Ti₂AlCuO₆ [#146], neutral Cu monovacancy (V_Cu), 40-atom cell, from the pure elements by r²SCAN (remark: doubtful: it includes the strain energy of another functional's geometry) -> E_f -0.29 eV
HZO [#88], neutral Hf monovacancy (V_Hf), 24-atom cell, from the pure elements by r²SCAN+rVV10 (remark: doubtful: it includes the strain energy of another functional's geometry) -> E_f 19.02 eV
Pb₂Ge₅Si₅ [#156], neutral H at an interstitial site (Hᵢ), 36-atom cell, from the pure elements by PBEsol -> E_f 0.73 eV
Cu₄RbS₃ [#123], neutral Rb monovacancy (V_Rb), 32-atom cell, from the pure elements by PBEsol -> E_f 2.34 eV